DFT results

r2SCAN gives an In atom (neighbours O at 2.12, 2.18, 2.19, 2.28 and 2.50 Å; H at 1.83 Å; nearest metal Ga at 2.92 Å; 1.83 Å from the defect) at interstitial H (charge -1; as H on metal; nearest metals In at 1.8 Å, Zn at 2.0 Å, Zn at 2.4 Å, Zn at 2.5 Å and In at 3.2 Å) in reduced-density amorphous InGaZnO4 (ρ = 5.24 g cm⁻³) (remark: such values missed their lab check, which had only other elements; a learned potential made the glass; usually not the lowest form at this charge) an indium-115 quadrupolar coupling C_Q of -253 MHz and a quadrupole asymmetry parameter η of 0.41. B2GP-PLYP-D3(BJ)//ωB97X-D3(BJ) gives the gas-phase dissociative electron attachment e⁻ + WCl5(OMe2) → WCl5⁻ + Me2O (remark: not checked against measurements) a 0 K thermochemical threshold energy of -2.37 eV. HSE06 predicts that Al,Si-codoped m-ZrO2 (P21/c), 12.5% Al and 6.25% Si per cation site, compensating V_O on 3.12% of O sites (fully relaxed, single Zr26Al4Si2O62 SQS) (remark: not checked against measurements; the monoclinic phase is strongly distorted) has a smallest pseudocubic lattice constant of 5.092 Å, an intermediate pseudocubic lattice parameter of 5.099 Å and a max(a_pc, b_pc, c_pc) of 5.341 Å. r2SCAN gives Hf in an interstitial position in Si (total spin moment of 2 μB in the +2 charge state and 3 μB in the +1 charge state) (remark: the spin is unsure; from an extrapolated curve; such barriers missed their lab check, and real ones can be far lower) a classical hole capture barrier at charge +1 from the configuration coordinate diagram of 0.00 eV. RPBE//r2SCAN+rVV10 gives the reaction CH3* + H* → CH4(g) (recombinative desorption) at the two atoms of the upper terrace's last dimer (Si-CH3 and Ge-H) on rebonded SB step model of otherwise clean Si(001)-(2 × 1) (4.73 nm² surface cell) (remark: r2SCAN+rVV10 missed its lab check on barriers; a structure isn't fully relaxed; the steps were kept buckled, though a level form with spins is lower in some methods) an activation energy barrier (E_a) of 2.30 eV. rev-vdW-DF2//r2SCAN+rVV10 predicts that acetylacetone (enol) adsorbed on GaN(0001), with NH2 on three in four of the top Ga atoms and NH3 on the rest (coverage 0.95 per nm², intact) (remark: not checked against measurements; the slab has an unscreened polarization field) has an E_slab+ads − E_slab − E_ads,free of -0.52 eV. r2SCAN gives P-4m2 Si3Ge with 0.694% of the Si atoms replaced by P (2.5×10²⁰ cm⁻³) (ordered alloy, periodic array of neutral dopants, site beside 4 Si, at the undoped r2SCAN lattice, site symmetry -42m, no spin-orbit coupling) (remark: the same calculation in HSE06 missed its lab check; another form is close in energy, and other methods may prefer it) an optical effective mass of the undoped host in the rigid-band approximation at the same electron concentration of 0.435 mₑ and an unscreened plasma energy E_p for an equal density of conduction electrons in the frozen band structure of the undoped crystal of 0.892 eV. optB88-vdW//rev-vdW-DF2 gives Al(MeCp)(CH3) adsorbed on Al/Sc-terminated Al3Sc(111) (remark: the same calculation in rev-vdW-DF2 missed its lab check) a formation energy w.r.t. Al(s) + CH4(g) + H2(g) of 5.58 eV. transition-state theory with Eckart tunneling on PW6B95-D3(BJ)//ωB97X-D3(BJ) predicts that the gas-phase proton-transfer reaction AlF3 + HCl → AlClF2 + HF (remark: the same calculation in ωB97M-V missed its lab check on rates; in ωB97M-V at 300 °C it's limited by the products' separation, so only an upper bound; overstated, as the saddle lies below the reactants) has a log₁₀[k_∞(100 °C)/(cm³ molec⁻¹ s⁻¹)] of -12.1, a log₁₀[k_∞(200 °C)/(cm³ molec⁻¹ s⁻¹)] of -11.4, a log₁₀[k_∞(300 °C)/(cm³ molec⁻¹ s⁻¹)] of -11.2 and a log₁₀[k_∞(400 °C)/(cm³ molec⁻¹ s⁻¹)] of -11.2. ωB97X-D3(BJ) predicts that the gas-phase oxidative addition IrCl3 + SiH4 → IrH(SiH3)Cl3 (remark: a ground state's spin is unsure; a species has a lower, rearranged form) has a product Si-H distance for the bond that was broken of 2.15 Å, a MBO of the broken Si–H bond in the product of 0.12, a product Ir-Si bond length (bond formed by the reaction) of 2.40 Å, a product Mayer bond order for the newly created Ir–Si bond of 0.77, a product Ir-H bond length (bond formed by the reaction) of 1.53 Å and a product Mayer bond order for the newly created Ir–H bond of 0.81. harmonic transition-state theory on r2SCAN+rVV10//rev-vdW-DF2 predicts that the elementary step CH2CC* + * → CHCC* + H* on Co(0001) (remark: the same calculation in rev-vdW-DF2 missed its lab check on barriers) has a base-10 logarithm of the forward reaction rate constant in s⁻¹ at 200 °C of 3.8, a base-10 logarithm of the forward reaction rate constant in s⁻¹ at 300 °C of 5.4, a base-10 logarithm of the forward reaction rate constant in s⁻¹ at 400 °C of 6.6 and a base-10 logarithm of the per-site reverse rate constant in s⁻¹ at 300 °C and unit coverages of 5.4. ωB97M-V//ωB97X-D3(BJ) gives formation of the Br⁺ fragment ion from gaseous SiClBr3⁺ by neutral loss of SiClBr2 (remark: not checked against measurements) a dissociation energy at 0 K of 5.14 eV.